Task: estimate the DFT-LDA result for wurtzite Al0.67Sc0.33N doped with 8.33% B on the cation sites ((0001) film, -2% epitaxial strain, one Al28Sc16B4N48 SQS supercell) (remark: not checked against measurements).
Answer: a lattice parameter 3.165 Å and lattice constant c 4.971 Å

Q: What does HSE06 on r2SCAN+rVV10 geometries give for an Mg_Zn–Mg_Zn complex at the 180° (21-30) DW in wurtzite-phase ZnO (array of kinks spaced 2.5 cells apart on an IDB*, wall moves as the kinks move, defect of charge 0 with its members at (0.333, 0.667, 0) and (-0.333, 0.333, -0.5) of the non-polar parent cell, wall area 89 Å²/defect) (remark: not checked against measurements)?
A: The binding energy between defect and domain wall, Eb > 0 for attraction is 0.021 eV and the absolute energy difference between the two domains is 0.001 eV.